In5Al2P5Sb2 in R3m
functional: PET-OMAD-S (machine-learned potential)
shear modulus (Hill average): 27.67 GPa
Young's modulus (Hill average): 71.98 GPa
elastic constant C11: 101.2 GPa
elastic constant C12: 42.30 GPa
elastic constant C13: 34.75 GPa
elastic constant C33: 115.5 GPa

SnInAg2Te4 in I-42m, Bi_Ag defect, substituted fraction x = 1/8
functional: HSE06
density of states within about 0.4 eV of the Fermi level: 0.240 states/eV per atom

Pt4SSe4Te3 in Pm, free-standing 2D crystal, 1-layer-thick film
functional: r2SCAN+D3(BJ)
remark: doubtful
ionization energy: 4.90 eV

Ba2InPbP in P21/m, (010) surface, 4.7 Å film
functional: r2SCAN+SOC
electron affinity: 1.89 eV

SnAuGd in P6_3mc, (10-10) slab, 12.1-Å-thick slab
functional: MACE-MPA-0 (machine-learned potential)
surface energy: 1.09 J/m2

SrPdAgAs2 in P4/nmm, (100) surface, 4.4 Å film
functional: PBEsol
work function: 3.88 eV

NbF4 in I4/mmm
functional: PBEsol+DMFT
theoretical band gap: 0.82 eV

Ca2Rh3PtSn4 in P-4m2, neutral Pt-on-Rh antisite (4-fold site), 30-atom cell, from the pure elements
functional: PBEsol
formation energy: -0.09 eV

ZrSc3O in Pm-3m, neutral V_Sc defect, relative to the pure elements, supercell of 40 atoms
functional: HSE06
remark: doubtful: it includes the strain energy of another functional's geometry
formation energy: 2.55 eV

Ba2CuAgNi2F12 in C2
functional: PBEsol
density: 4.680 g/cm³
mean distance to the nearest neighbour: 2.022 Å
lattice constant a: 12.00 Å
lattice constant b: 9.392 Å
lattice constant c: 5.555 Å
β of the conventional cell: 116.2 °

Sn4AlAg3Ca2 in P-4m2, neutral Ag_i defect, cell size N_atoms = 30
functional: r²SCAN
largest shift of a host atom: 0.979 Å

SnAg4Au4 in I4/mmm, neutral V_Au defect, relative to the pure elements, supercell of 27 atoms
functional: PET-OMAD-S (machine-learned potential)
formation energy: 0.69 eV